First-principles data

Task: estimate the r2SCAN result for Sr2AgNpO6 (space group C2/m, #12).
Answer: electron effective mass m_e* along the b direction 1.8 mₑ and electron effective mass m_e* along the c direction 13 mₑ

Q: What does r2SCAN give for Ba5Pt (space group Pmma, #51)?
A: The D(E_F) with spin-orbit interaction is 0.92 per eV per atom.

Task: estimate the r2SCAN result for MgIrAuZn (space group Pmmm).
Answer: intraband plasma frequency 5.36 eV, r.m.s. Fermi speed 8.24 ×10⁵ m/s, product of resistivity and mean free path 14.8 ×10⁻¹⁶ Ω m², plasma frequency along the direction where it is lowest 4.74 eV, maximum Drude plasma frequency 5.95 eV and ρ_0λ along the best axis 11.6 ×10⁻¹⁶ Ω m²

Q: What does r²SCAN+rVV10 give for Ba3P2Se8 (space group P21/c, #14)?
A: The electron DOS mass m_de is 0.81 mₑ, the conduction-band effective DOS at 300 K is 1.8e+19 cm^-3, the splitting between the lowest and second-lowest conduction bands is 0.18 eV, the hole eff. mass is 0.88 mₑ, the hole DOS effective mass is 1.2 mₑ and the effective density of states in the valence band at 300 K is 3.5e+19 cm^-3.

Q: What does r2SCAN give for LaMg4Pt (space group Pmma, #51)?
A: The D(E_F) with spin-orbit interaction is 0.69 per eV per atom and the cohesive energy with SOC is 3.12 eV per atom.

Q: What does r2SCAN give for AgCr2PaO8 (space group I-4m2, #119)?
A: The m_e* is 1.90 mₑ.

Q: What does r²SCAN+rVV10 give for Y6GaSb2 (space group P-62m)?
A: The V/N is 28 Å3/atom.

Task: estimate the r²SCAN shifted to the HSE06 gap result for Tl2Se2O5 (space group P1).
Answer: absorption threshold for vertical transitions at α = 1 μm⁻¹ 4.47 eV, calculated absorption onset relative to the band gap 0.17 eV, absorption threshold for vertical transitions at α = 10 μm⁻¹ 4.74 eV, absorption coefficient at 589 nm from direct transitions 0.00 per μm and ideal PCE at 0.5 μm absorber thickness (direct transitions only) 0.0 %

Task: estimate the r²SCAN+rVV10 result for Ba10Bi3Sb3 (space group P-62m, #189).
Answer: Pugh ratio (K/G) 1.83, longitudinal sound velocity 2.90 km s⁻¹, shear wave velocity 1.63 km s⁻¹, average acoustic velocity 1.82 km s⁻¹, Debye characteristic temperature 154 K and glass limit of κ_lat 0.28 W/mK

Task: estimate the r2SCAN result for Li3TlRh2O6 (space group C2/m).
Answer: hull distance 48 meV/atom, E_coh 4.25 eV per atom, D_calc 7.06 g/cc and formation energy with SOC -1.351 eV per atom

Q: What does r2SCAN give for Fe3GaC (space group R-3m)?
A: The Fermi-level DOS projected onto Fe 3d orbitals (per eV per Fe atom) is 0.67, the Fermi-level DOS projected onto Ga 4s orbitals (per eV per Ga atom) is 0.006, the Fermi-level DOS projected onto Ga 4p orbitals (per eV per Ga atom) is 0.066 and the Fermi-level DOS projected onto C 2p orbitals (per eV per C atom) is 0.053.

Q: What does r²SCAN shifted to the HSE06 gap give for TbZn3As3 (space group P63/mmc, #194)?
A: The refractive index in the long-wavelength limit is 3.52, the high-frequency dielectric constant is 12.4, the n at 589 nm is 4.60, the optical anisotropy Δn in the long-wavelength limit is 0.019, the birefringence at 589 nm is 0.617 and the absorption threshold for vertical transitions at α = 1 μm⁻¹ is 1.74 eV.